At the ωB97M-V without VV10//ωB97X-D3(BJ) level, gaseous LaEt3 (name: triethyllanthanum) (remark: not checked against measurements) shows an α_iso (static, electronic) of 19.7 Å^3.
At the r²SCAN on r²SCAN+rVV10 geometries level, the adsorbed product of the step O-Sb(OEt)2* + Sb(SiMe3)3 → O-Sb(OEt)(Sb(SiMe3)2)* + SiMe3(OEt) (earlier: Sb(OEt)3 binds at O-H and loses OEt as EtOH) on α-cristobalite SiO2(101) with 4.9 single silanols per nm² (coverage 0.61 per nm²) (remark: the product may have lower forms) shows a change in the vacuum energy level from the adsorbate-free to the adsorbate-covered surface of -0.90 eV.
According to optB88-vdW//rev-vdW-DF2, AlClI2 adsorbed on Al/Cu-terminated η2-CuAl(001) (axes b < c < a) (remark: the same calculation in rev-vdW-DF2 missed its lab check on binding energies) has a harmonic free energy of adsorption at 10 Pa and 200 °C of -1.17 eV, a harmonic free energy of adsorption at 10 Pa and 300 °C of -0.90 eV and a harmonic free energy of adsorption at 10 Pa and 400 °C of -0.64 eV.
At the rev-vdW-DF2//r²SCAN+rVV10 level, the reaction H(surface) + HCl(g) → Cl(surface) + H2(g) on Ge(111):H (one H per top Ge atom) after 0.8 nm⁻² of the H is displaced by Cl (periodic surface cell, 1.25 nm² in area) (remark: r2SCAN+rVV10 missed its lab check on metals) shows a mean energy of reaction for building up this coverage from zero of -0.78 eV.